InGaZnO4 in P2/m, no. 10, vanadium on the gallium site, Ga and Zn ordered in rows, charge 0, spin 1, about Cs symmetry, nucleus: O with 1 Ga at 1.88 Å, 1 V at 1.93 Å and 1 Zn at 2.00 Å, 1.93 Å from the atom with the most spin, mean of 2 alike / DD-PBE0 on HSE06 geometries / isotropic part of the ¹⁷O hyperfine tensor 3.05 MHz / ¹⁷O dipolar hyperfine coupling T (A∥ = a_iso + 2T) -2.27 MHz / ¹⁷O nuclear quadrupole coupling e²Qq/h 4.60 MHz / spin density integrated over the atom's Voronoi cell 0.025 electrons
α-quartz GeO2 in P3_121, no. 152, erbium on the germanium site / r²SCAN (remark: this charge state isn't settled) / nearest-neighbour distance dNN of Er (neighbour: O), charge -1 2.09 Å / Er dopant offset from the lattice site at q = -1 0.24 Å
RuTi in Pm-3m, no. 221, vacancy-assisted lithium migration, on the Ru sublattice, in a pair with one Ru vacancy / PBEsol on r²SCAN geometries (remark: not checked against measurements; an upper bound; activation energies built on it missed their lab check) / migration barrier in all three dimensions 4.11 eV / energy of the highest solute–vacancy exchange transition state above the lowest-energy solute–vacancy pair 2.52 eV
gas-phase ion-pair formation e⁻ + TaCl4(hfac) → TaCl3(hfac)⁺ + Cl⁻ + e⁻, hfac: hexafluoroacetylacetonato / r²SCAN-D4//ωB97X-D3(BJ) (remark: not checked against measurements) / thermochemical threshold at 0 K 7.18 eV
SiClI* dissociation to SiCl* and I* on Mo/Si-terminated t-MoSi2(110) / optB88-vdW//rev-vdW-DF2 (remark: not checked against measurements) / ΔEr (each adsorbed species calculated separately) -0.10 eV
reactant complex of the gas-phase protolysis NiH(tmeda)Cl + H2 → NiH2(tmeda) + HCl, triplet; tmeda: tetramethylethylenediamine / PBE0-D3(BJ)//ωB97X-D3(BJ) (remark: not checked against measurements; a ground state's spin is unsure) / H − H(separated reactants) at 298 K -1.9 kJ mol⁻¹
Mo in Im-3m, no. 229, substitutional-interstitial Si-O pair (Si on the Mo site), 108-atom host supercell / r²SCAN (remark: not checked against measurements; the interaction reaches far, so further shells and periodic images may matter; only an order of magnitude, with no vibrational entropy) / log₁₀ K_pair at 100 °C (dilute-limit equilibrium ratio of pair concentration to the product of isolated-solute concentrations, all per host atom) 12.1 / log₁₀ K_pair at 400 °C (dilute-limit equilibrium ratio of pair concentration to the product of isolated-solute concentrations, all per host atom) 6.8
rhombohedral Bi2Se3, beryllium on the bismuth site / HSE (remark: spin-orbit coupling matters here, and is left out; this method missed its lab check) / charge-state transition level (+/-) referenced to the VBM 0.14 eV / charge-state transition level (+/-) under the CBM 0.70 eV
glassy Zn2SiO4, reaction Si-O + HCl → Si-Cl + H-O of one molecule with one Si-O bond, 1.61 Å Si–O bond, the one site taken for a low TS, attacked Si neighbours 4 O, leaving O neighbours 1 Si and 2 Zn, 100° and 163° to the bond, FS / r²SCAN+rVV10 (remark: a learned potential made the glass; other bonds change too; the molecule splits at another bond first) / distance between the attacked Si and the leaving O 2.73 Å / r(Si_attacked–Cl_molecule) 2.20 Å / distance between the Cl of the molecule and the transferred H 3.48 Å / d(O_leaving–H_transferred) 0.98 Å
the reaction NH3* → NH2* + H* on Ir(111) precovered with 1.9 hfac per nm², 1.61 nm² cell, hfac: hexafluoroacetylacetonate / optB88-vdW//rev-vdW-DF2 (remark: the same calculation in rev-vdW-DF2 missed its lab check on clean surfaces' barriers; the layer rearranges into a higher form than its reference, and a lower one may exist) / Ea,rev (from separately adsorbed products) 1.08 eV
B on C's site near the interface of SiO2 on the polar faces of 4H-SiC, 6.4 Å into the 4H-SiC from interface 1, the Si face, (0001), of 4H-SiC against SiO2 / r²SCAN (remark: one site in one model; the same calculation in HSE06 missed its lab check) / position of the 0/-1 charge transition level relative to the valence-band maximum of 4H-SiC 0.39 eV
gas-phase conversion of SiBr3I to SiBr2I2 via protonolysis by HI with release of HBr / ωB97X-D3(BJ) / first reactant's reacting Si–Br bond length 2.18 Å / Si-Br Mayer BO (reacting bond, reactant 1) 1.25 / first reactant's Hirshfeld charge on silicon 0.23 e / separation between the H and I atoms of the second reactant's reacting bond 1.61 Å / MBO(H–I) for the reacting bond in the second reactant 0.99
amorphous In-Ga oxide (In:Ga = 1:1), Ga atom (bonded to 5 O at 1.89 to 2.19 Å), defect-free, quenched sample 8 / r²SCAN with semicore states (remark: such values missed their lab check; a learned potential made the glass) / gallium-71 quadrupolar coupling C_Q -22.3 MHz
bimolecular gas-phase exchange Rh(CH2CHCH2)(CO)2 + GeH4 → RhH(CO)2 + GeH3CH2CHCH2 / PW6B95-D3(BJ)//ωB97X-D3(BJ) (remark: not checked against measurements) / molar reaction enthalpy ΔrH at T = 298 K 127.2 kJ mol⁻¹
intermediate of the gas-phase ligand exchange Ni(Me-amd)2 + SiH2Cl2 → Ni(Me-amd)Cl + SiH2ClN(C(CH3)(NCH3))(CH3), singlet, with both the old and the new bonds; Me-amd: N,N'-dimethylacetamidinate / ωB97M-V//ωB97X-D3(BJ) (remark: not checked against measurements; spin-contaminated) / H − H(separated reactants) at 298 K -57.6 kJ mol⁻¹
hydrogenated amorphous carbon (a-C:H) with 36% H (modelled as C96H54), reaction C=C + HBr → C(Br)-CH of one molecule with one C=C bond, at one 1.32 Å bond picked as typical, with the attacked C bonded to 3 C, and the double bond's other C to 3 C at angles of 116° and 126° to the bond / r²SCAN+rVV10 (remark: the glass is a bond-switching model) / ZPE correction to the energy of the reactant complex (relative to the isolated molecule and pristine glass) 0.04 eV / zero-point vibrational energy correction to the reaction energy (isolated molecule and bare glass as reactants) 0.18 eV
Si(100)-(2×1), with one NH2 and one H on each dimer, and every NH2 on the same side of the row, C atom (bonded to 3 H and N; one of 8 alike) of intact adsorbed Zr(NMe2)4, coverage 0.85 per nm² / HSE06 ΔSCF on r²SCAN+rVV10 geometries (remark: its lab check passed, but had no case like this) / C 1s BE (vs. E_vac of the adsorbate-free surface, one-point calibration to experiment) 289.71 eV
TiSi2 in Cmcm, C trapped at a vacancy of Si, the lowest of the inequivalent Si sites / r²SCAN+rVV10 on rescaled r²SCAN geometries (remark: not checked against measurements) / log10 of the vacancy concentration per host atom required to trap 50% of the C at 100 °C -18.3 / log10 of the vacancy concentration per host atom required to trap 50% of the C at 400 °C -10.6 / log10 of the vacancy concentration per host atom required to trap 50% of the C at 800 °C -7.0
Si-doped GaSb (F-43m, 5.5×10²⁰ cm⁻³, 3.12% of Sb sites substituted), ordered doping with neutral centers, lattice parameters constrained to undoped r2SCAN+rVV10 values, excluding spin-orbit coupling / TASK on r²SCAN geometries (remark: not checked against measurements) / undoped-host L-valley offset EL − Ec 0.225 eV / change in L-valley energy upon doping, measured from the conduction band edge -0.021 eV / energy of the Δ valley (0.81 of the way from Γ to X) above the conduction band minimum in the undoped host 0.684 eV / energy shift upon doping of the conduction valley at 0.81 of the Γ–X distance, measured from the band edge -0.031 eV
a-InGaO (In:Ga = 1:2), O atom (bonded to 1 In and 2 Ga; 3.21 Å from the defect) at an O vacancy (charge +2; the missing O was bonded to 2 Ga; nearest metals Ga at 2.2 Å, Ga at 2.7 Å, Ga at 2.9 Å, In at 3.4 Å and In at 3.5 Å) / r²SCAN (remark: not checked against measurements; a learned potential made the glass; without the cell's charged background, about 0.2 eV higher per unit of positive charge; with the core hole its sign may differ) / initial-state O 1s core-level binding energy shift relative to the O average in the defect-free film 0.33 eV / initial-state chemical shift of the O 1s XPS binding energy from the same atom's defect-free value -0.14 eV
3C-SiC in F-43m, no. 216, silicon antisite on the carbon site, 3C polytype, charge +1, spin 1/2, about Cs symmetry, nucleus: Si with 4 Si at 2.16 to 2.24 Å, part of the defect and with the most spin / PBEsol on HSE06 geometries (remark: the isotropic part lacks core polarization) / isotropic hyperfine interaction with the ²⁹Si nucleus -15.0 MHz / anisotropic HF interaction constant b for ²⁹Si (defined by A∥ = a + 2b) -32.1 MHz
P42/nmc tetragonal HfO2 containing 6.25% strontium and 6.25% molybdenum on the metal sites, zero external stress, random alloy modelled by one Hf28Sr2Mo2O64 SQS / r²SCAN (remark: the same calculation in r2SCAN+rVV10 missed its lab check; the tetragonal cell is distorted, and is tetragonal only on average) / relative energy (polar Pca2_1 phase = 0) -7.9 meV per formula unit
ordered Mg0.25Zn0.75Se in P-43m, no. 215, carbon on the selenium site, ordered phase of the alloy / r²SCAN (remark: the spin is unsure) / number of unpaired electrons in the +3 charge state 1 / number of unpaired electrons in the +1 charge state 1 / number of unpaired electrons in the 0 charge state 2 / number of unpaired electrons in the -1 charge state 1 / number of unpaired electrons in the -2 charge state 0.0 / local magnetic moment on the C atom in charge state +3, within its PAW sphere 0.41 μ_B
SrF2(s) in Fm-3m, etch reaction SrF2(s) + NH3(g) → SrF(NH2)(g) + HF(g) / ωB97M-V//r²SCAN+rVV10 (remark: only r2SCAN+rVV10 has a lab check's verdict) / overall reaction energy per atom removed 6.28 eV
2H-AlN, platinum on the aluminum site, charge state +1, 2 unpaired electrons, free-carrier scattering neglected, defect concentration 1 × 10²⁰ cm⁻³ / r²SCAN + T-matrix and Boltzmann transport (remark: this method missed its lab check on dopants that give free carriers; the defect's scattering is probably a little low; leaves out scattering by the defect's spin or reorientation) / in-plane (⊥ c) lattice thermal conductivity at 300 K 104 W/mK / c-axis lattice thermal conductivity κL at 300 K 113 W/mK
MoS2 monolayer missing one top S in every 16, etch step CH3Cl(g) → CH3 (near the surface, with no covalent bond to it) + Cl (on 3 Mo) (CH3Cl breaking its C-Cl bond), simulation cell of 1.40 nm² / r²SCAN+rVV10 (remark: charges from the smooth valence density) / Bader effective charge of the reacting Mo atom at the reaction's saddle point 1.22 e / Bader effective charge of the reacting C atom at the reaction's saddle point -0.14 e / Bader effective charge of the reacting Cl atom at the reaction's saddle point -0.42 e
a-InZnO (In:Zn = 2:1), O atom (bonded to 3 In and 1 Zn; to 2 In and 1 Zn without the defect; 2.67 Å from the defect) at interstitial H (charge -1; as H on metal; nearest metals In at 2.0 Å, In at 2.1 Å, In at 2.8 Å, In at 3.0 Å and Zn at 3.0 Å) / r²SCAN (remark: not checked against measurements; a learned potential made the glass; usually not the lowest form at this charge; includes a lasting rearrangement of the glass; without the cell's charged background, about 0.2 eV higher per unit of positive charge; with the core hole its sign may differ) / initial-state O 1s core-level binding energy shift relative to the O average in the defect-free film -0.18 eV / initial-state chemical shift of the O 1s XPS binding energy from the same atom's defect-free value -0.01 eV
amorphous In-Ga-Zn oxide (In:Ga:Zn = 1:4:1), In atom (bonded to 5 O; 3.03 Å from the defect) at interstitial H (charge +1; as a hydroxyl; nearest metals Ga at 2.5 Å, Ga at 2.5 Å, Ga at 2.8 Å, Ga at 2.8 Å and In at 3.0 Å) / HSE06 on r²SCAN geometries (remark: such values missed their lab check, which had only other elements; a learned potential made the glass) / ¹¹⁵In nuclear quadrupole coupling constant (C_Q) 329 MHz
Co(iPr-dad)2 adsorbed on Co/Si-terminated CoSi(100) precovered with 5.1 Cl per nm², 1.56 nm² cell, iPr-dad: 1,4-diisopropyl-1,4-diazabutadiene / rev-vdW-DF2 / d_max(C-C) within the adsorbate 1.53 Å / longest cobalt-nitrogen bond length in the adsorbate 1.94 Å / longest carbon-nitrogen bond length in the adsorbate 1.48 Å
wurtzite-type ZnO(0001) layer contacted on both sides by grounded RuAl(110) electrodes, thickness = 8 cation planes, misfit strain applied to the CsCl-type RuAl electrodes, abrupt interfaces and a single domain assumed / PBEsol on r²SCAN+rVV10 geometries (remark: the same calculation in r2SCAN+rVV10 missed its lab check; the electrode is strained by up to 6.2%; an electrode reconstructed; carriers spilled into the film in r2SCAN+rVV10, so barriers and fields reflect a pinned band edge, not the interface; includes any change in the interface's bonding) / electron barrier change ΔΦn upon polarization switching (away from the electrode minus toward it) -1.01 eV
bare rutile SnO2(110), ordered monolayer of the carboxylic acid C12H24O2 (R-COOH → RCOO* + H*, R = undecyl, H* on a surface anion), Γ = 4.66 molecules nm⁻², 2/cell / optB88-vdW on rev-vdW-DF2 geometries (remark: not checked against measurements; sensitive to the slab's thickness; not every molecule is bonded to the surface; protons moved, so the layer isn't quite the equation's product) / ΔE_rxn per molecule (vs uncoated surface + gas, negative if favourable) -3.12 eV
Te-substituted 2H-MoSe2 (P63/mmc, 6.25% of the Se sublattice, 2.0×10²¹ dopants/cm³), ordered uncharged dopants in a bulk layered crystal, r2SCAN+rVV10-optimized lattice of the undoped material, spin-orbit effects ignored / HSE06 on r²SCAN+rVV10 geometries (remark: not checked against measurements) / undoped-host energy of the conduction valley 0.25 of the way from K toward H, measured from the CBM 0.171 eV / change on doping of the conduction-band valley energy at 0.25 from K to H relative to EC 0.089 eV / valence-band maximum minus the K valence-valley energy, undoped host 0.274 eV / change upon doping in how far the K valence valley lies below the VBM -0.013 eV